Computed values

## α-quartz SiO2(0001) with 9.7 geminal silanols per nm², etch step (*O)SiF3 + CH3F(g) → *OCH3 + SiF4(g) (CH3F breaking the last Si-O back bond; once the site has reacted with 1 HF), 1.44 nm² cell
r2SCAN+rVV10 results
remark: other bonds change too
highest occupied level of the slab (after the step, with any gaseous product gone, relative to vacuum): -7.72 eV
lowest unoccupied level of the slab (after the step, with any gaseous product gone, relative to vacuum): -1.64 eV
change in the cell's outward dipole (after the step, with any gaseous product gone, from the surface before the step): 0.23 e Å

## hydroxylated monoclinic HfO2(-111) with 2.3 terminal and 2.3 bridging OH/nm², reaction W(CO)6 → W(CO)5* + CO (neutral ligand's displacement), periodic surface cell, 1.31 nm²
r2SCAN+rVV10 results
remark: a more strongly bound state lies off this path
zero-point correction to the activation barrier (from the adsorbed state): -0.04 eV
zero-point correction to the adsorption energy before reaction: 0.03 eV

## reaction H2O2* → 2 OH* on Rh(111) precovered with 1.9 (MeCp) per nm², cell cross-section 1.57 nm^2
harmonic transition-state theory on optB88-vdW//rev-vdW-DF2 results
remark: the same calculation in rev-vdW-DF2 missed its lab check on clean surfaces' barriers; any barrier to entering the layer is left out
log10 of the reaction probability per collision from the gas (300 °C, if the layer doesn't block it): 0.0

## loss of one H atom from adsorbed CH3N(CH)CH2 to the Pt(111) surface, leaving CH3N(CH)CH* and H*
harmonic transition-state theory on optB88-vdW//rev-vdW-DF2 results
remark: the same calculation in rev-vdW-DF2 missed its lab check on barriers
log10 of the forward rate constant in s⁻¹ (200 °C): 5.9
log10 of the forward rate constant in s⁻¹ (300 °C): 7.2
log10 of the forward rate constant in s⁻¹ (400 °C): 8.0
log10 of the backward rate constant in s⁻¹ (300 °C, per site at unit coverages): 7.2

## otherwise H-passivated diamond(001)-2×1, reaction H(g) + NH2* → NH* + H2(g) (abstraction by a radical) at a surface C atom, H on an adjacent C, 1.01 nm² surface cell
ωB97M-V//r2SCAN+rVV10 results
remark: r2SCAN+rVV10 missed its lab check on barriers
activation barrier (from the adsorbed state): 0.40 eV
transition-state energy (relative to the separated reactants): 0.45 eV
reverse barrier (from the adsorbed products): 0.67 eV
overall barrier (largest rise from any state to a later one, desorption included): 0.45 eV

## Ir(111) with a (2×2) O adlayer at quarter-monolayer coverage in fcc hollows, band of the skeletal bend at CH bonded to two C and Ru (mixed with the antisymmetric Ru-C stretch of CH bonded to two C and Ru; the 3rd highest in wavenumber of 3 such; 2 modes per cell) at the reacting site after the step Ru(EtCp)2 → C14H17Ru* + H* (Ru(EtCp)2 dissociates at a C-H bond of an ethyl's CH3), supercell cross-section 1.0 nm²
PBEsol results
remark: such values missed their lab check in r2SCAN+rVV10; the product may have lower forms
harmonic wavenumber (intensity-weighted mean): 583 cm-1

## amorphous In-Ga-Zn oxide (In:Ga:Zn = 1:1:4), In atom (bonded to 5 O; to 6 O without the defect; 2.88 Å from the defect) at an O vacancy (charge +2; the missing O was bonded to 2 In and 2 Zn; nearest metals Zn at 2.2 Å, Zn at 2.2 Å, Ga at 2.7 Å, In at 2.8 Å and In at 2.9 Å)
HSE06 on r2SCAN geometries results
remark: such values missed their lab check, which had only other elements; a learned potential made the glass
quadrupole coupling C_Q of ¹¹⁵In: 237 MHz

## Ga-Zn-O in the amorphous phase (Ga:Zn at. ratio 1:5), Zn atom (bonded to 3 O at 1.86 to 1.89 Å), no defects, quench #4
r2SCAN with semicore states results
remark: such values missed their lab check; a learned potential made the glass
quadrupole coupling C_Q of ⁶⁷Zn: 59.0 MHz